DFT results

* F₂OSb₂Sr₂Zr₂ (#139), (100) facet, 4.3 Å film: GGA-PBEsol electron affinity χ 3.1 eV
* CdSnO3 (Pnma), (001) surface, 11.0 Å film: GGA-PBEsol electron affinity χ 5.9 eV